Simulation summary

We ran r²SCAN on the tin-tungsten pair (Sn_Hf–W_Hf) in monoclinic HfO₂ and found that its association energy ((Sn_Hf–W_Hf)²⁺ formed from Sn_Hf⁰ + W_Hf²⁺, energy released on pairing) is 0.22 eV, its association energy ((Sn_Hf–W_Hf)⁺ formed from Sn_Hf⁰ + W_Hf⁺, energy released on pairing) is 0.11 eV, its association energy ((Sn_Hf–W_Hf)⁰ formed from Sn_Hf⁰ + W_Hf⁰, energy released on pairing) is 0.06 eV, its association energy ((Sn_Hf–W_Hf)²⁻ formed from Sn_Hf²⁻ + W_Hf⁰, energy released on pairing) is 0.16 eV and its association energy ((Sn_Hf–W_Hf)³⁻ formed from Sn_Hf²⁻ + W_Hf⁻, energy released on pairing) is -0.31 eV.